First-principles data

B2GP-PLYP-D3(BJ)//ωB97X-D3(BJ) run on the gas-phase dissociative electron attachment e⁻ + Nb(SiMe3)F4 → Nb(SiMe3)F3⁻ + F (remark: not checked against measurements) finished: thermodynamic energy threshold E_thr at 0 K = 4.01 eV
ωB97M-V//ωB97X-D3(BJ) run on dissociative electron ionisation of isolated Fe(CO)4(N2) (products: Fe(CO)4, N2⁺, 2 e⁻) (remark: the double hybrid and the other functionals disagree; a ground state's spin is unsure) finished: thermodynamic energy threshold E_thr at 0 K = 16.32 eV
PBE0-D3(BJ)//ωB97X-D3(BJ) run on gas-phase dissociative ionization e⁻ + TiCl3(dmp) → TiCl2(dmp) + Cl⁺ + 2 e⁻, dmp: 3-dimethylaminopropyl (remark: not checked against measurements) finished: thermodynamic energy threshold E_thr at 0 K = 16.53 eV
B2GP-PLYP-D3(BJ)//ωB97X-D3(BJ) run on gas-phase dissociative ionization e⁻ + AsMe2(OtBu) → AsMe2 + OtBu⁺ (rearranged) + 2 e⁻ (remark: not checked against measurements) finished: thermodynamic energy threshold E_thr at 0 K = 8.99 eV
CCSD(T)//ωB97X-D3(BJ) run on gas-phase dissociative ionization e⁻ + GeMe2(OMe)2 → GeMe2(OMe) + OCH3⁺ (rearranged) + 2 e⁻ (remark: not checked against measurements) finished: thermodynamic energy threshold E_thr at 0 K = 11.34 eV
CCSD(T)//ωB97X-D3(BJ) run on the gas-phase ion-pair formation e⁻ + GaCl2(NC4H8) → GaCl2⁻ + NC4H8⁺ (rearranged) + e⁻, ligand: pyrrolidino (remark: not checked against measurements) finished: thermodynamic energy threshold E_thr at 0 K = 5.41 eV
ωB97M-V//ωB97X-D3(BJ) run on gas-phase dissociative ionization e⁻ + MnCp(CO)2(NCMe) → MnCp(CO)(NCMe)⁺ + CO + 2 e⁻, NCMe: acetonitrile (remark: not checked against measurements; far from the other functionals; a ground state's spin is unsure) finished: thermodynamic energy threshold E_thr at 0 K = 6.54 eV
CCSD(T)//ωB97X-D3(BJ) run on electron-attachment-induced SiCl3 loss from gas-phase Co(SiCl3)(CO) giving Co(CO)⁻ (remark: not checked against measurements) finished: thermodynamic energy threshold E_thr at 0 K = 2.03 eV
r²SCAN-D4//ωB97X-D3(BJ) run on gas-phase ion-pair formation e⁻ + Ru(CO)4(NCMe) → Ru(CO)3(NCMe)⁻ (rearranged) + CO⁺ + e⁻, NCMe: acetonitrile (remark: not checked against measurements) finished: thermodynamic energy threshold E_thr at 0 K = 13.83 eV
PBE0-D3(BJ)//ωB97X-D3(BJ) run on gas-phase dissociative ionization e⁻ + NbF5(SMe2) → NbF5⁺ + Me2S + 2 e⁻ (remark: not checked against measurements) finished: thermodynamic energy threshold E_thr at 0 K = 14.01 eV
r²SCAN-D4//ωB97X-D3(BJ) run on gas-phase ion-pair formation e⁻ + Mo(NtBu)2(NMe2)2 → Mo(NtBu)2(NMe2)⁻ + NMe2⁺ (rearranged) + e⁻ (remark: not checked against measurements) finished: thermodynamic energy threshold E_thr at 0 K = 8.09 eV